crystal, case, theory, remark, result
2H-MoTe₂ (P63/mmc) with a substitutional I_Te density of 5.4×10²⁰ cm⁻³ (2.08% of the Te sublattice), "neutral dopants periodically arranged in the layered bulk, cell fixed to the undoped r2SCAN+rVV10 one, spin-orbit interaction omitted", TASK on r2SCAN+rVV10 geometries, not checked against measurements, "K conduction valley energy referenced to the CBM in the undoped host 0.027 eV; valence-band maximum minus the K valence-valley energy, undoped host 0.038 eV; change on doping in the depth of the valence valley at K below the valence band edge -0.004 eV"
2H-phase MoTe₂ (P63/mmc) with 6.25% substitution of Se for Te (dopant density 1.6×10²¹ cm⁻³), "neutral dopants periodically arranged in the layered bulk, cell fixed to the undoped r2SCAN+rVV10 one, spin-orbit interaction omitted", LAK on r2SCAN+rVV10 geometries, not checked against measurements, "K conduction valley energy referenced to the CBM in the undoped host 0.171 eV; doping-induced change in the separation of the K conduction valley from the CB minimum -0.046 eV; valence-band maximum minus the K valence-valley energy, undoped host 0.025 eV; change on doping in the depth of the valence valley at K below the valence band edge 0.047 eV"